| crystal | case | functional | remark | result |
|---|---|---|---|---|
| freestanding (100)-oriented antipolar Pbca ZrO2 thin film with a thickness of 6 cation layers | indices based on a 10.1 × 5.3 × 5.1 Å unit cell, -3% in-plane biaxial strain, no adsorbates | one-shot HSE06 on r²SCAN+rVV10 orbitals and geometries | this method missed its lab check; the k-mesh can miss a band edge | ionisation energy from the bulk band edge (mean of both faces) 8.75 eV |
| freestanding HfO2 membrane with (101) faces and 6 cation layers, derived from the tetragonal P42/nmc polymorph | indexed on a 3.6 × 3.6 × 5.2 Å cell, bare, doped with 2 N for O and 1 O vacancy per 45 Å² cell, dopants in the outermost cation layer | one-shot HSE06 on r²SCAN+rVV10 orbitals and geometries | not checked against measurements; the doped film is only metastable; the k-mesh can miss a band edge | ionisation potential of the dopant-side surface 6.88 eV; ionisation potential of the surface furthest from the dopants 6.58 eV; electron affinity of the surface near the dopants 2.19 eV; electron affinity (EA) at the face farther from the dopants 1.88 eV; calculated band-gap energy (counting any surface states) 4.70 eV |
| freestanding Hf0.5Zr0.5O2 membrane with (101) faces and 8 cation layers, derived from the polar oIII polymorph (Pca2_1) | polar axis c, Hf and Zr in alternate planes, at -3% biaxial strain, with 1 × (OH⁻ added on the positive face and H⁺ added on the negative face) per 35 Å² cell | r²SCAN+rVV10 | the same calculation in HSE06 missed its lab check; sensitive to the arrangement of H; the k-mesh can miss a band edge | bulk-referenced ionization potential of the positively polarized surface 6.38 eV; E_vac − E_VBM(bulk) at the negative polar surface 6.38 eV |